DFT results

Task: estimate the r2SCAN with half a core hole result for an O atom (of a hydroxyl; neighbours In at 2.20 Å (which has 5 O), Zn at 2.26 Å (5 O), In at 2.40 Å (6 O); H at 1.005 Å; 1.0 Å from the defect) at interstitial H (charge +1; as a hydroxyl; nearest metals In at 2.5 Å, In at 2.6 Å, Ga at 2.6 Å, Zn at 2.7 Å and In at 2.7 Å) in amorphous 2:1:3 indium-gallium-zinc oxide (broadened by 1 eV, energy scale aligned to the experimental peak of ZnO) (remark: not checked against measurements; a learned potential made the glass).
Answer: peak absorption cross section at the oxygen K edge (1st peak out of 2) 0.75 Mb and peak absorption cross section at the oxygen K edge (2nd peak out of 2) 1.65 Mb